DFT results

| crystal | symmetry | case | functional | remark | result |
|---|---|---|---|---|---|
| NaFeAlH6 | #149 | - | HSE | - | lattice constant a 4.284 Å; lattice constant c 5.076 Å; density 2.303 g/cm³; mean distance to the nearest neighbour 1.682 Å; shortest distance from Fe to its first shell of neighbours 1.594 Å; longest distance from Fe to its first shell of neighbours 1.594 Å |
| Ag2CdSnSe2Te2 | #39 | - | PET-OMat-S (machine-learned potential) | - | shear modulus (Hill average) 10.86 GPa; Young's modulus (Hill average) 29.70 GPa; highest zone-centre vibration of the computed cell 186.0 cm⁻¹; energy relative to the Fmm2 order 52.36 meV/atom; Poisson's ratio (Hill average) 0.367; longitudinal speed of sound in a polycrystal 3.051 km/s |
| RuCo2Ni | #8 | at 4 GPa | PBEsol+DMFT | - | calculated band gap 0.00 eV |
| Sn3ZnS4 | #166 | - | HSE | - | energy of formation -0.38 eV/atom |
| lithium nitride | #191 | -2% biaxial strain in the (0001) plane | GW (G0W0@PBE) | - | calculated smallest direct gap 2.009 eV |
| Cs2UI6 | Fm-3m | - | MS-B86bl | - | net moment 0.22 μB/atom |
| LaBi2 | P4/nmm | - | r²SCAN | doubtful: it includes the strain energy of another functional's geometry | energy relative to the Cmcm structure 77.39 meV/atom |
| Ag2HgSiS4 | #31 | -3% biaxial strain in the (001) plane | GW (G0W0@PBEsol) | - | onset of strong absorption (10 per μm) 2.756 eV; reflectance at 589 nm 23.32 %; refractive index at 589 nm 2.861; extinction coefficient at 589 nm 0.127; refractive index at 193 nm 2.340; extinction coefficient at 193 nm 1.573 |